{"formula": "Al2O3 on InP(001) (In-term.)", "case": "In dangling bond (backed by two P and one O) (charge +1; 0.6 Å into the InP from the interface; nearest its centre are In at 0.0 Å, O at 2.1 Å and O at 2.3 Å) in a stack", "xc": "PBEsol on HSE06 geometries", "remark": "atoms' shifts narrowly missed their lab check; one small model of the interface; the defect has rebonded away from its first site", "initial-state contribution to the defect-induced In 3d binding-energy shift ΔEB of an individual atom 4.1 Å from the defect center (algebraically higher of 2 distinct shifts at that distance) [eV]": 0.45, "defect-induced O 1s BE shift in the initial-state approximation (one atom, 4.2 Å from the defect center) [eV]": 0.36, "defect-induced O 1s BE shift in the initial-state approximation (one atom, 4.4 Å from the defect center) [eV]": 0.22, "change in In 3d binding energy on introducing the defect (initial-state model, 2-atom average at 4.4 Å from the defect centre) [eV]": 0.26}